Computed values

At the DFT-r2SCAN level, PtAl7 [C2/m] shows a mean bond length between the Pt site and its 12 nearest neighbours of 2.781 Å.
At the DFT-r2SCAN level, CoPtAl5 [Cm] shows a mean bond length between the Pt site and its 12 nearest neighbours of 2.760 Å.
At the DFT-r2SCAN level, MoPt [P2_1/m] shows a mean bond length between the Pt site and its 12 nearest neighbours of 2.787 Å.
At the DFT-r2SCAN level, Pt2Fe7 [P-31m] (remark: doubtful: the cells may be in different spin or electronic states, so their differences needn't come from the stated change) shows a mean bond length between the Pt site and its 12 nearest neighbours of 2.666 Å.